First-principles data

[G0W0@r2SCAN + r2SCAN relaxation energies] wurtzite BeO (No. 186), Rh-on-Be substitution (remark: less sure for a partly filled d or f shell; an unsure finite-size correction; the host's gap may be too narrow; not converged with the cell's size; not checked against measurements): (2-/3-) defect level above the top of the valence band = 8.76 eV
[HSE06] 4H-SiC (P63mc), Ti on Si's site next to interstitial O, in its lowest form at each charge (remark: not checked against measurements): (+/0) defect level above the top of the valence band = 0.13 eV, dε(+1/0)/dP, referenced to the VBM = 4 meV/GPa, pressure dependence of the (+1/0) level depth below EC, d(EC − ET)/dP = -2 meV/GPa
[HSE06 + a hydrogenic model with r2SCAN's band mass] Ge4Se3S (No. 2), Gd-on-Ge substitution, ordered alloy, Wyckoff 2i, site coordination 1 S + 2 Se, d_avg = 2.53 Å (remark: this method missed its lab check; 4f levels left out): (+/0) defect level above the top of the valence band = 1.45 eV, (+/0) defect level below the bottom of the conduction band = 0.01 eV
[DD-r2SCAN] tetragonal rutile SnO2, Ti-on-Sn substitution, M_tot = 1 μ_B at q = +1, M_tot = 0 μ_B at q = 0: (+/0) defect level above the top of the valence band = 0.93 eV, (+/0) defect level below the bottom of the conduction band = 3.06 eV
[HSE06] Sb_Se in a penta-PdSe2 single layer without substrate (remark: such values missed their lab check): (+/0) defect level above the top of the valence band = -0.03 eV, (+/0) defect level below the bottom of the conduction band = 2.24 eV, Fermi-level position of the +1/0 charge-state transition, with the vacuum level as zero = -6.00 eV, (0/-) defect level above the top of the valence band = 1.24 eV, (0/-) defect level below the bottom of the conduction band = 0.97 eV, Fermi-level position of the 0/-1 charge-state transition, with the vacuum level as zero = -4.74 eV
[HSE06] hexagonal GaN, Li-on-Ga substitution adjacent to a Sn-on-Ga substitution, lowest-energy configuration for each charge state (remark: not checked against measurements): (0/-) defect level above the top of the valence band = 0.86 eV, dε(0/-1)/dP, referenced to the VBM = -7 meV/GPa, pressure dependence of the (0/-1) level depth below EC, d(EC − ET)/dP = 45 meV/GPa
[HSE06] wurtzite AlN, interstitial O atom, M_tot = 1 μ_B at q = +1, M_tot = 0 μ_B at q = 0 (remark: the same atoms are lower as another defect): (+/0) defect level above the top of the valence band = 1.08 eV, (+/0) defect level below the bottom of the conduction band = 4.51 eV
[G0W0@r2SCAN + r2SCAN relaxation energies] HfZrO4 (No. 4), Rh-on-Hf substitution, alloy with ordered site occupancies (remark: less sure for a partly filled d or f shell; an unsure finite-size correction; the host's gap may be too narrow; not converged with the cell's size; not checked against measurements): (3-/5-) defect level above the top of the valence band = 4.93 eV
[DD-RSH-CAM + a hydrogenic model with r2SCAN's band mass] BiSbTe3 (No. 10), interstitial Au atom, alloy with ordered site occupancies (remark: an unsure finite-size correction; a lower state may be missing; spin-orbit coupling matters here, and is left out; less sure for a partly filled d or f shell; this method missed its lab check): (+/0) defect level above the top of the valence band = 0.47 eV, (+/0) defect level below the bottom of the conduction band = 0.00 eV
[HISS] zinc-blende GaAs, interstitial Mo atom, M_tot = 1 μ_B at q = +1, M_tot = 0 μ_B at q = 0 (remark: this method missed its lab check): (+/0) defect level above the top of the valence band = 1.10 eV, (+/0) defect level below the bottom of the conduction band = 0.61 eV
[r2SCAN+rVV10 with HSE06 band edges] monoclinic As2Se3, Rh-on-As substitution, 4e Wyckoff site, 3 Se neighbours, mean distance 2.42 Å (remark: less sure for a partly filled d or f shell; a charge may not be stable): (-/3-) defect level above the top of the valence band = 1.79 eV, (-/3-) defect level below the bottom of the conduction band = 0.21 eV
[G0W0@r2SCAN + r2SCAN+rVV10 relaxation energies] Al2SbAs (No. 115), interstitial B atom, alloy with ordered site occupancies (remark: a lower state may be missing; spin-orbit coupling matters here, and is left out; not converged with the cell's size; not checked against measurements): (+/0) defect level above the top of the valence band = 0.59 eV, (0/-) defect level above the top of the valence band = 1.29 eV
[r2SCAN with HSE06 band edges] tetragonal PbTiO3, N-on-O substitution, 2c site, 2-fold coordinated by titanium, average site–Ti distance 1.97 Å (remark: a charge may not be stable; an unsure finite-size correction; the host's gap is unsure; this method missed its lab check): (5+/3+) defect level above the top of the valence band = 0.26 eV, (5+/3+) defect level below the bottom of the conduction band = 2.80 eV
[HISS] monoclinic ZrO2 (No. 14), Ir-on-Zr substitution, M_tot = 4 μ_B at q = +3, M_tot = 3 μ_B at q = +2 (remark: the spin is unsure; the host itself traps this carrier about as well; this method missed its lab check): (3+/2+) defect level above the top of the valence band = 0.77 eV, (3+/2+) defect level below the bottom of the conduction band = 5.37 eV
[r2SCAN] zinc-blende InP (F-43m), Mo on In's site, net spin 2 μB at charge +1 and 1 μB at charge 0 (remark: this method missed its lab check): (+/0) defect level above the top of the valence band = 0.89 eV, (+/0) defect level below the bottom of the conduction band = 0.14 eV
[r2SCAN+rVV10 with HSE06 band edges] MgZnSe2 (No. 115), Ru-on-Zn substitution, alloy with ordered site occupancies (remark: less sure for a partly filled d or f shell; the host's gap may be too narrow): (2+/+) defect level above the top of the valence band = 0.59 eV, (2+/+) defect level below the bottom of the conduction band = 2.35 eV, (+/0) defect level above the top of the valence band = 1.09 eV, (+/0) defect level below the bottom of the conduction band = 1.85 eV, (0/-) defect level above the top of the valence band = 2.31 eV, (0/-) defect level below the bottom of the conduction band = 0.63 eV
[r2SCAN] monoclinic Ga2O3, N-on-O substitution adjacent to an O vacancy, 4-fold Ga-coordinated O site (mean distance 2.01 Å) and 3-fold Ga-coordinated O site (mean distance 1.87 Å), total magnetic moment 1 μB for q = +2 and 0 μB for q = +1, metastable configuration for q = +1 (remark: this method missed its lab check): (2+/+) defect level above the top of the valence band = 1.47 eV, (2+/+) defect level below the bottom of the conduction band = 1.55 eV
[r2SCAN] diamond-cubic Ge, substitutional S atom adjacent to a substitutional Sn atom, lowest-energy configuration for each charge state: (+/0) defect level above the top of the valence band = 0.38 eV, dε(+1/0)/dP, referenced to the VBM = -19 meV/GPa, pressure dependence of the (+1/0) level depth below EC, d(EC − ET)/dP = 66 meV/GPa
[PBEsol on r2SCAN geometries] an extra Mo atom in amorphous SrTiO3, mean over cells' lowest sites (remark: not checked against measurements; a learned potential made the glass): (+/0) defect level above the top of the valence band = 2.41 eV
[r2SCAN with HSE06 band edges + a polaron self-interaction correction] GaAl3P4 (P-43m), Na on Ga's site, an ordered alloy (remark: may be too deep; a charge may not be stable): (-/2-) defect level above the top of the valence band = 1.08 eV, (-/2-) defect level below the bottom of the conduction band = 1.23 eV
[DD-r2SCAN] argutite (GeO2), Rh-on-Ge substitution, M_tot = 2 μ_B at q = +1, M_tot = 1 μ_B at q = 0: (+/0) defect level above the top of the valence band = 1.12 eV, (+/0) defect level below the bottom of the conduction band = 3.88 eV
[r2SCAN with HSE06 band edges] rhombohedral BaTiO3, Mo-on-Ba substitution (remark: less sure for a partly filled d or f shell; a charge may not be stable; the host's gap is unsure): (4+/3+) defect level above the top of the valence band = 2.06 eV, (4+/3+) defect level below the bottom of the conduction band = 1.90 eV, (3+/2+) defect level above the top of the valence band = 2.21 eV, (3+/2+) defect level below the bottom of the conduction band = 1.75 eV
[HSE06 + a hydrogenic model with r2SCAN's band mass] Zn4SeS3 (P-43m), I on S's site, an ordered alloy (remark: the host's gap may be too narrow; this method missed its lab check): (+/0) defect level above the top of the valence band = 3.00 eV, (+/0) defect level below the bottom of the conduction band = 0.03 eV
[r2SCAN with HSE06 band edges] PbZrO3 (Pbam), Li on Pb's site, on the 4g site with 4 O neighbours at a mean 2.50 Å (remark: the host's gap is unsure; the carriers probably lie mostly on the host's atoms; this method missed its lab check): (+/-) defect level above the top of the valence band = 0.46 eV, (+/-) defect level below the bottom of the conduction band = 3.39 eV